r2SCAN run on VO(AsO4) (Pnma) finished: VB1–VB2 splitting = 0.00 eV
r²SCAN+rVV10 run on triclinic C₇H₁₄Cl₂N₄O₂Zn (P1̄, No. 2) finished: VB1–VB2 splitting = 0.07 eV
r²SCAN+rVV10 run on tetragonal I₄Rb₂Se (I4/mmm, No. 139) finished: VB1–VB2 splitting = 0.36 eV
r²SCAN+rVV10 run on C4H4N2 (P21/c) finished: VB1–VB2 splitting = 0.19 eV
r²SCAN+rVV10 run on orthorhombic Al₂RaS₄ (Cccm, No. 66) finished: VB1–VB2 splitting = 0.00 eV
r²SCAN+rVV10 run on monoclinic AcK₂LaS₄ (P2/m, No. 10) finished: VB1–VB2 splitting = 0.00 eV
r²SCAN+rVV10 run on triclinic C₁₃H₁₇N₃OS (P1̄, No. 2) finished: VB1–VB2 splitting = 0.16 eV
r²SCAN+rVV10 run on monoclinic C₆H₁₅CdN₉O₃ (Cc, No. 9) finished: VB1–VB2 splitting = 0.00 eV
r²SCAN+rVV10 run on triclinic C₆H₆N₂O₃ (P1̄, No. 2) finished: VB1–VB2 splitting = 0.17 eV
r²SCAN+U run on trigonal Co₂La₃O₉Sc (P3̄m1, No. 164) finished: VB1–VB2 splitting = 0.00 eV
r2SCAN run on orthorhombic gallium orthoborate (Pnma, No. 62) finished: VB1–VB2 splitting = 0.00 eV
r2SCAN run on orthorhombic Al₂F₃Na₃O₈P₂ (Cmc2₁, No. 36) finished: VB1–VB2 splitting = 0.27 eV